formula  case  functional  remark  specific resistance, ↑ spin channel only [fΩ m²]  spin-down channel area-specific resistance [fΩ m²]
Mo segregated at the fcc Cu Σ5 (210)[001] symmetric tilt GB  substitutional at Cu site, 1.17 solute atoms/nm²  PBEsol + Landauer transport  the same calculation in r2SCAN missed its lab check on pure metals' clean boundaries; what a magnetic solute adds depends strongly on the functional; the functionals differ on the solute's moment; may not be converged; its magnetic state is unsure  0.944  0.944
Mn in place of Ti at the (101) twin boundary in C54-phase TiSi₂  2.49 solute atoms per nm², with a the shortest axis and c the longest  PBEsol + Landauer transport  the same calculation in r2SCAN missed its lab check on pure metals' clean boundaries; what a magnetic solute adds depends strongly on the functional; the functionals differ on the solute's moment; may not be converged  5.08  3.83
manganese substituted for nickel at the (101) twin boundary in MnP-structured NiSi  with 1.98 solute atoms per square nanometre  LDA + Landauer transport  the same calculation in r2SCAN missed its lab check on pure metals' clean boundaries; a lower structure may exist; the solute hardly binds there; the solute's site lies off the boundary plane; the functionals differ widely on the added resistance; what a magnetic solute adds depends strongly on the functional; may not be converged  2.99  4.67
the Σ19 (331) twin boundary in B20 CoSi  -  r2SCAN + Landauer transport  this method missed its lab check on pure metals' clean boundaries; sensitive to the cell, as the crystal has few channels; may not be converged  112  120